When an O interstitial defect paired with a F interstitial defect in 4H-carborundum (in its lowest form at each charge) is calculated with r²SCAN (remark: not checked against measurements), the V$_{rel}$ (q = +1, E$_{F}$ = VBM) is 16.9 Å³, the relaxation volume in charge state +1 with the Fermi level at the conduction band minimum is 17.3 Å³, the ∂E^f/∂ε$_{biax}$, (001) plane, tensile ε > 0, q = +1, E$_{F}$ = VBM is -452 meV/%, the strain derivative of the defect formation energy for uniaxial stress along [100] (tensile strain positive), charge state +1, E$_{F}$ at the VBM, minimum over defect orientations is -210 meV/% and the upper limit over orientations of the formation energy vs. tensile strain slope, uniaxial stress along [100], charge +1, Fermi energy at the valence band edge is -123 meV/%. When Ni on Ge's site in zinc-blende GeSi (space group F-43m) is calculated with HSE06 (remark: unreliable, as a larger cell changes the relaxation energy greatly; this method missed its lab check on levels), the ⟨ħω⟩ (e⁻ capture, initial q = 0) is 31 meV.